Calculated properties

At the HISS level, delafossite CuYO2 (R-3m, rhombohedral) shows a computed direct band gap of 4.613 eV.

At the TASK level, Sn2CdBaSe4 (C2/m, monoclinic) shows a computed direct band gap of 2.063 eV.